Q: What does r²SCAN+rVV10 give for GaEt3 adsorbed on Si(100)-(2×1), with one H on each dimer atom (non-dissociative adsorption, θ = 0.85 nm⁻²)?
A: The shortest interfacial Ga-H bond, adsorbate Ga to substrate H is 2.06 Å and the maximum adsorption-induced Ga–C bond length change is 0.014 Å.